Simulation summary

1. LaScRu4 [P-3m1]: DFT-PBE enthalpy of formation -0.2 eV/atom
2. 1T'-TaTe2: r²SCAN+rVV10 enthalpy of formation -0.4 eV/atom
3. Ca2Al2O5 [Ima2]: DFT-r2SCAN enthalpy of formation -3.3 eV/atom; vs experimental value: Ca2Al2O5 (phase not stated): formation enthalpy = -707 kcal/mol (298 K)
4. defect chalcopyrite HgGa2Te4: r²SCAN+rVV10 enthalpy of formation -0.3 eV/atom
5. La2Fe [P42/mnm]: DFT-PBE enthalpy of formation 0.1 eV/atom
6. LaB2N3 [P6/mmm]: HSE06+D3 enthalpy of formation -1.1 eV/atom
7. SrTh3Au2 [P4/mmm]: DFT-r2SCAN enthalpy of formation -0.5 eV/atom
8. CrB-type TaB: DFT-PBE enthalpy of formation -0.8 eV/atom
9. Nd3CuAl5 [P2/m]: DFT-r2SCAN enthalpy of formation -0.5 eV/atom
10. NaPaO3 [R-3]: r²SCAN+rVV10 enthalpy of formation -3.2 eV/atom
11. La3CuGaS7 [P63]: r²SCANh enthalpy of formation -1.8 eV/atom
12. CuV2O6 [P-1]: r²SCAN+U enthalpy of formation -2.0 eV/atom